First-principles data

AlB2-type B₂Mn by DFT-r2SCAN -> second-order elastic constant C11 554 GPa, second-order elastic constant C12 114 GPa, second-order elastic constant C13 56.3 GPa, second-order elastic constant C33 300 GPa, second-order elastic constant C44 125 GPa
triclinic SrP₁₅ (strontium phosphide) in P-1, no. 2 by r2SCAN+rVV10 -> second-order elastic constant C11 55.3 GPa, second-order elastic constant C12 32.4 GPa, second-order elastic constant C13 16.2 GPa, second-order elastic constant C22 128 GPa, second-order elastic constant C23 13.7 GPa, second-order elastic constant C33 39.2 GPa
hexagonal Er₂Mn₁₂P₇ (erbium manganese phosphide) in P-6, no. 174 by DFT-r2SCAN -> second-order elastic constant C11 195 GPa, second-order elastic constant C12 34.3 GPa, second-order elastic constant C13 43.2 GPa, second-order elastic constant C33 166 GPa, second-order elastic constant C44 85.5 GPa
trigonal MoSe₄Te₄W₃ in P3m1, no. 156 by r2SCAN+rVV10 -> second-order elastic constant C11 168 GPa, second-order elastic constant C12 34.6 GPa, second-order elastic constant C13 11.3 GPa, second-order elastic constant C33 47.0 GPa, second-order elastic constant C44 17.2 GPa, second-order elastic constant C14 0.0 GPa
trigonal Mg₂O₄Si in P-3m1, no. 164 by DFT-r2SCAN -> second-order elastic constant C11 187 GPa, second-order elastic constant C12 82.0 GPa, second-order elastic constant C13 65.5 GPa, second-order elastic constant C33 363 GPa, second-order elastic constant C44 84.8 GPa, second-order elastic constant C14 11.5 GPa
orthorhombic ZrNb₃C₄ (zirconium niobium carbide) in Cmmm, no. 65 by DFT-r2SCAN -> second-order elastic constant C44 180 GPa, second-order elastic constant C55 251 GPa, second-order elastic constant C66 181 GPa
rhombohedral CrGeMn₂S₆ in R3, no. 146 by DFT-r2SCAN -> second-order elastic constant C15 -2.1 GPa
orthorhombic Ba₂TaO₅ (barium tantalum oxide) in Pnma, no. 62 by DFT-r2SCAN -> second-order elastic constant C11 140 GPa, second-order elastic constant C12 44.8 GPa, second-order elastic constant C13 55.9 GPa, second-order elastic constant C22 153 GPa, second-order elastic constant C23 53.2 GPa, second-order elastic constant C33 144 GPa